Computed values

rev-vdW-DF2 predicts that CH$_3$F* dissociation to CH$_3$* + F* at the (321) surface of molybdenum has a C-F distance in the transition state (breaking bond) of 1.67 Å, a magnitude of the transition state's imaginary frequency (rigid slab) of 479 cm-1, a net Bader charge on the adsorbate in the transition state of -0.32 e and a zero-point correction to the forward barrier of -0.10 eV.
PBEsol + Boltzmann transport with a constant mean free path gives NbTe4 (space group P4/mcc) (r2SCAN structure) (remark: the same calculation in r2SCAN missed its lab check; without dispersion, so weakly bound layers or chains may lie too far apart; so anisotropic that a polycrystal's value can lie far from the mean) an ordinary weak-field Hall coefficient at 295 K (negative if electron-like) (field along a) of -7.65 ×10⁻¹⁰ m³/C, an ordinary weak-field Hall coefficient at 295 K (negative if electron-like) (field along c) of -34.6 ×10⁻¹⁰ m³/C and an ordinary weak-field Hall coefficient at 295 K (negative if electron-like) (averaged over directions) of -16.6 ×10⁻¹⁰ m³/C.
PBEsol ΔSCF on r2SCAN+rVV10 geometries predicts that an F atom (in F2Si; bonded to Si; one of 2 alike) of reacted SiF2 (inserted into a surface Ge-Si bond) on Si0.5Ge0.5(100)-(2×1), with one H on each dimer atom (coverage 0.82 per nm²) (remark: its lab check passed, but had no case like this; one random arrangement of the alloy; other products may be lower) has a core-level F 1s binding energy (from the vacuum level of the adsorbate-free surface, calibrated to one measured line) of 690.68 eV.
scalar-relativistic r2SCAN predicts that the Ge + Pb system (two neutral atoms in free space) (screened-to-unscreened ratio of the internuclear potential, for the lowest state found) (remark: not checked against measurements) has a screening function (0.8 Å apart) of 0.0123, a screening function (0.9 Å apart) of 0.00845 and a screening function (1 Å apart) of 0.00578.
PBE0-D3(BJ)/SMD//B3LYP-D4 predicts that the aqueous cleavage of the Ga-O bond of [Ga(OH)3-OSi(OH)3]⁻ (a cluster model of a silicate of Ga) by water (microsolvated by 3 additional waters, hydrolysis in pure water) (remark: this method missed its lab check; includes the metal's uptake of water; the metal may hold too few waters; forms with a further bridge, which can be much lower, were left out) has a Gibbs energy of the reactant complex relative to the separated reactants (25 °C) of -6.6 kJ/mol, a Gibbs energy of the transition state relative to the separated reactants (Ga-O breaks, 25 °C) of 66.2 kJ/mol and a Gibbs energy of the product complex relative to the separated reactants (25 °C) of 2.2 kJ/mol.
DFT-r2SCAN predicts that 3.0×10²¹ cm⁻³ N-doped SiC (polytype 4H, P63mc, Si-site dopant fraction 6.25%) (periodically repeated neutral dopants, k site coordinated by 4 C, r2SCAN lattice constants of the pristine host, site symmetry m, no SOC) (remark: not checked against measurements; another form is close in energy, and other methods may prefer it) has a shift on doping of the lowest level into which the conduction band edge splits (minority spin) of 0.022 eV, a spectral weight of the lowest level into which the conduction band edge splits (minority spin) of 28 %, a shift on doping of the second-lowest level into which the conduction band edge splits (minority spin) of 0.140 eV, a spectral weight of the second-lowest level into which the conduction band edge splits (minority spin) of 24 %, a shift on doping of the third-lowest level into which the conduction band edge splits (minority spin) of 0.244 eV and a spectral weight of the third-lowest level into which the conduction band edge splits (minority spin) of 28 %.
DFT-r2SCAN gives a Ga atom (neighbours O at 1.83, 1.91 and 1.95 Å; H at 1.54 Å; nearest metal Ga at 2.68 Å; 1.54 Å from the defect) at interstitial H (charge -1; as H on metal; nearest metals Ga at 1.5 Å, Ga at 2.5 Å, Ga at 2.6 Å, Zn at 3.2 Å and Ga at 3.4 Å) in amorphous InGaZnO4 of low density (5.53 g/cm³) (remark: not checked against measurements; a learned potential made the glass; usually not the lowest form at this charge; includes a lasting rearrangement of the glass; without the cell's charged background, about 0.2 eV higher per unit of positive charge; with the core hole its sign may differ) an initial-state Ga 1s binding-energy shift (relative to its element's mean in the defect-free film) of 0.35 eV and an initial-state Ga 1s binding-energy shift (relative to the same atom without the defect) of -0.19 eV.
r2SCAN+rVV10 gives the reaction GeH4(g) + Cl* → GeH3* + HCl(g) (exchange with a surface group; the two bonds swap partners) at a surface Ge atom on Cl/Ge(110) (lateral cell area of 1.36 nm²) (remark: not checked against measurements; includes a rearrangement after desorption; includes the strain of a crowded layer) an overall barrier (largest rise from any state to a later one, desorption included) of 2.47 eV.